{"compound": "monoclinic HfO2", "space_group": "P21/c", "system": "S on O's site next to Si on Hf's site, charge +1, spin 1/2, on the O site with 4 Hf at a mean 2.20 Å, about C1 symmetry, nucleus: Hf with 6 O at 1.99 to 2.22 Å and 1 S at 2.57 Å, 2.57 Å from the atom with the most spin", "method": "DD-PBE0 on HSE06 geometries", "remark": "this charge is never the stable one", "spin density integrated over the atom's Voronoi cell [electrons]": 0.018}
{"compound": "4H-SiC", "space_group": "P6₃mc", "system": "Cᵢ–Mg_Si complex, 4H polytype, charge -1, spin 1/2, on the quasi-cubic site of Si, about Cs symmetry, nucleus: Si with 5 C at 1.85 to 1.95 Å, 1.95 Å from the atom with the most spin", "method": "r2SCAN on HSE06 geometries", "spin density integrated over the atom's Voronoi cell [electrons]": 0.049}